First-principles data

[ωB97M-V//r2SCAN+rVV10] octafluorocyclobutane adsorbed on α-cristobalite SiO2(101) with 4.9 Si-CH3 per nm², coverage 0.61 per nm², intact (remark: not checked against measurements): adsorption energy (negative if bound) = -0.33 eV